First-principles data

Calculations on Sc2OsCu [P4/mmm] with PBEsol yield a Debye temperature derived from elastic moduli of 338.4 K.

With r2SCAN, we obtain for Y3CoC4 [C2/m] a Debye temperature derived from elastic moduli of 362.9 K.

With HSE06, we obtain for CSi4 [I41/amd] a Debye temperature derived from elastic moduli of 754.4 K.

With PBEsol, we obtain for TaCoNiTi [F-43m] a Debye temperature derived from elastic moduli of 151.2 K.

Calculations on Sm2MnIr2 [C2/m] with PET-OMat-S (machine-learned potential) yield a Debye temperature derived from elastic moduli of 189.5 K.

Calculations on Mn2FeZnC [P4/mmm] with PBEsol yield a Debye temperature derived from elastic moduli of 476.9 K.

With PBEsol, we obtain for LaTaP2 [R-3m] a Debye temperature derived from elastic moduli of 356.8 K.

With WC, we obtain for BaAu2O2 [I41/amd] a Debye temperature derived from elastic moduli of 169.3 K.

Calculations on uranium monoantimonide [P63/mmc] (relaxed from the NiAs structure type) with PET-OMat-S (machine-learned potential) yield a Debye temperature derived from elastic moduli of 172.2 K.

Calculations on TaAu5 [Cmmm] with r2SCAN yield a Debye temperature derived from elastic moduli of 166.1 K.

Calculations on Ba4PtAu [C2/m] with r2SCAN yield a Debye temperature derived from elastic moduli of 98.13 K.

Calculations on CuAlS2 [P42/m] with PBEsol yield a Debye temperature derived from elastic moduli of 191.3 K.

With PBEsol, we obtain for Ca2Ag2GaSn3 [Cm] (under an applied pressure of 0.5 GPa) a Debye temperature derived from elastic moduli of 211.1 K.

With r2SCAN, we obtain for Hf3Nb4N7 [C2/m] a Debye temperature derived from elastic moduli of 562.4 K.

With PBEsol, we obtain for In2B2PSb3 [P-4m2] a Debye temperature derived from elastic moduli of 267.9 K.

With r2SCAN, we obtain for Au2Cu3NiGa2 [Amm2] a Debye temperature derived from elastic moduli of 227.3 K.